DFT results

With PBEsol on r2SCAN geometries, we obtain for one impact of a neutral 75 eV Ar atom on Si(100)-(2×1) with Br-saturated dimers (1 Br on each dimer Si) (incidence 0° from the normal, target 0.1 Å from the outermost atom, Br, straight path 0.10 Å from Br elevated 2.1 Å above the top and 0.70 Å from Si at the top, T_slab = 0 K) (remark: not checked against measurements; the slab is thin for this impact; not converged with the k-mesh; one trajectory, not a mean) a lasting energy change (of the relaxed slab and whatever left it, at rest, over the untouched slab and the free projectile) of 13.83 eV. With ωB97M-V//ωB97X-D3(BJ), we obtain for the gas-phase reaction Rh(Me-amd)(CO)2 + SiH2Cl2 → Rh(Me-amd)(SiH2Cl)Cl(CO)2 (Me-amd: N,N'-dimethylacetamidinate) a Eckart tunneling factor at the highest transition state (100 °C) of 1, a Eckart tunneling factor at the highest transition state (200 °C) of 1, a Eckart tunneling factor at the highest transition state (300 °C) of 1 and a Eckart tunneling factor at the highest transition state (400 °C) of 1. With ωB97M-V/C-PCM//B3LYP-D4 with no outer waters and a literature proton hydration energy, we obtain for the loss of H⁺ and 2 H2O from [Hg(SO4)(H2O)5] to form [Hg(SO4)(OH)(H2O)2]⁻ in water (ligand, in any protonation state: sulfate) (remark: the same calculation in ωB97M-V/SMD missed its lab check) a pKa at 25 °C of -1.8. Calculations on a C atom (bonded to H and 2 C; one of 2 alike) of intact adsorbed aniline on adsorbate-free Ru(0001) (adsorbate coverage of 0.99 per nm²) with r2SCAN ΔSCF on r2SCAN+rVV10 geometries (remark: not checked against measurements) yield a core-level C 1s binding-energy shift (relative to C bonded to H and 2 C in gaseous aniline, C-C 1.39 Å, the higher in binding energy of 2 such, after adding the adsorbate-free surface's work function) of -0.37 eV, an initial-state part of the C 1s shift (relative to C bonded to H and 2 C in gaseous aniline, C-C 1.39 Å, the higher in binding energy of 2 such, after adding the adsorbate-free surface's work function) of 2.72 eV and a final-state (screening) part of the C 1s shift (relative to C bonded to H and 2 C in gaseous aniline, C-C 1.39 Å, the higher in binding energy of 2 such, after adding the adsorbate-free surface's work function) of -3.09 eV.